Sr2ScSbO6 in I4/m, +1.6% biaxial strain in the (110) plane / TASK / calculated smallest direct gap 4.728 eV
Mo6GeSi2 in P-62m, No. 189 / PET-OMat-S (machine-learned potential) / shear modulus (Hill average) 64.61 GPa / Young's modulus (Hill average) 177.0 GPa / elastic constant C11 298.9 GPa / elastic constant C12 217.6 GPa / elastic constant C13 178.7 GPa / elastic constant C33 295.6 GPa